DFT results

amorphous Ga-Zn oxide (Ga:Zn = 5:1), O atom (bonded to 3 Ga; 3.26 Å from the defect) at interstitial H (charge -1; as a hydroxyl; nearest metals Ga at 2.3 Å, Ga at 2.3 Å, Zn at 3.0 Å, Ga at 3.0 Å and Ga at 3.1 Å)
functional: LAK on r²SCAN geometries
remark: such values missed their lab check; a learned potential made the glass; the structure isn't a minimum in HSE06; metals trap two of the electrons
quadrupole coupling C_Q of ¹⁷O: 5.39 MHz

transfer of one chlorine atom from NiCl2* to the surface, leaving NiCl*, on NiAl(110) (Al/Ni-terminated, 7.5 preadsorbed CH3/nm²), periodic surface cell of 0.94 square nanometres
functional: RPBE//rev-vdW-DF2
remark: this method puts whole depositions too far uphill; the layer rearranges into a higher form than its reference, and a lower one may exist; the layer rearranges into a lower form than its reference; an adsorbed state may be short-lived; the layer has a lower arrangement that the search missed
reaction energy (each species adsorbed separately): -1.16 eV